Simulation summary

CoSi2 (cobalt silicide), {100}-microfaceted close-packed step (A step) on the (111) surface, C1 (fluorite), unreconstructed, vicinal plane: (112), terrace: 8.7 Å wide with a complete Si-Co-Si top layer, step: one layer high, edge: most stable in PBEsol at the centre of the chemical potential window, lowest coordination number: 5 (Si), excess over bulk and terraces: 1 Si per period, site: Si with coordination number 6 within 2.76 Å by PBEsol -> outward displacement from the bulk site (normal to the vicinal surface) -0.09 Å, mean change in its bond lengths from the bulk -1.8 %
NiAl in Pm-3m, step along [011] on the Al-ended (100) surface, unreconstructed, one layer high, from the vicinal (6 -1 1) surface with terraces 12.2 Å wide, lowest-energy edge termination in PBEsol at midway chemical potentials, whose least coordinated atom is Al with 7 neighbours, with 1 fewer Al atom per period than the crystal and its terraces would have, for the Al atom with 7 neighbours within 2.98 Å by PBEsol -> outward displacement from the bulk site (normal to the vicinal surface) -0.12 Å, mean change in its bond lengths from the bulk -2.3 %
WSi2, step along [001] on the (110) surface, C11b structure, unreconstructed, one layer high, from the vicinal (210) surface with terraces 6.8 Å wide, for the W atom with 6 neighbours within 3.13 Å by PBEsol -> outward displacement from the bulk site (normal to the vicinal surface) -0.17 Å, mean change in its bond lengths from the bulk -3.4 %, centre of its occupied d states (relative to the Fermi level) -2.20 eV
Cu in Fm-3m, step-edge kink (close-packed B step with triangular microfacets) on the (111) facet, unreconstructed kinked (17 19 9) surface with 7.3 Å terraces and a kink every 11.4 Å, mean over Cu sites with CN = 11 (r_cut = 3.03 Å) by PBEsol -> outward displacement from the bulk site (normal to the vicinal surface) 0.04 Å, mean change in its bond lengths from the bulk -0.2 %, centre of its occupied d states (relative to the Fermi level) -2.82 eV
TiN (titanium nitride) in Fm-3m, [11-2]-oriented open step on the nitrogen-terminated (111) face, unreconstructed, one layer high, from the vicinal (375) surface with terraces 7.4 Å wide, lowest-energy edge termination in PBEsol at midway chemical potentials, whose least coordinated atom is N with 3 neighbours, with 1 fewer N atom per period than the crystal and its terraces would have, for the Ti atom with 5 neighbours within 2.53 Å by PBEsol -> outward displacement from the bulk site (normal to the vicinal surface) -0.07 Å, mean change in its bond lengths from the bulk -3.7 %, centre of its occupied d states (relative to the Fermi level) -3.71 eV
RuAl in Pm-3m, step along [010] on the Al-ended (100) surface, unreconstructed, one layer high, from the vicinal (201) surface with terraces 6.0 Å wide, lowest-energy edge termination in PBEsol at midway chemical potentials, whose least coordinated atom is Al with 6 neighbours, with 0.5 more Al atoms per period than the crystal and its terraces would have, for the Al atom with 12 neighbours within 3.09 Å by PBEsol -> outward displacement from the bulk site (normal to the vicinal surface) -0.05 Å, mean change in its bond lengths from the bulk -0.8 %
Ir in Fm-3m, step-edge kink (close-packed B step with triangular microfacets) on the (111) facet, unreconstructed kinked (9 11 5) surface with 7.8 Å terraces and a kink every 6.8 Å, mean over Ir sites with CN = 9 (r_cut = 3.25 Å) by PBEsol -> outward displacement from the bulk site (normal to the vicinal surface) -0.06 Å, mean change in its bond lengths from the bulk -1.2 %, centre of its occupied d states (relative to the Fermi level) -3.27 eV
Ru in P63/mmc, [0001] step on the (10-10) surface, (3-1-20) vicinal slab, no reconstruction, step height 1 layer, terrace width 6.7 Å, short first interlayer spacing on the terrace, lowest-energy step-edge termination (PBEsol), minimum coordination number 7 at Ru, mean for Ru sites of coordination number 11 within 3.15 Å by PBEsol -> outward displacement from the bulk site (normal to the vicinal surface) 0.00 Å, mean change in its bond lengths from the bulk -0.5 %, centre of its occupied d states (relative to the Fermi level) -3.21 eV
MoSi2 (molybdenum silicide), [001] step on the (110) surface, C11b structure, unreconstructed, one layer high, from the vicinal (530) surface with terraces 9.0 Å wide, mean over the Si atoms with 6 neighbours within 3.13 Å by PBEsol -> outward displacement from the bulk site (normal to the vicinal surface) 0.00 Å, mean change in its bond lengths from the bulk -0.3 %
Mo in Im-3m, step along [1-10] on the (110) surface, unreconstructed, one layer high, from the vicinal (9 9 -2) surface with terraces 14.1 Å wide, for the Mo atom with 11 neighbours within 3.25 Å by PBEsol -> outward displacement from the bulk site (normal to the vicinal surface) 0.01 Å, mean change in its bond lengths from the bulk -0.6 %, centre of its occupied d states (relative to the Fermi level) -2.50 eV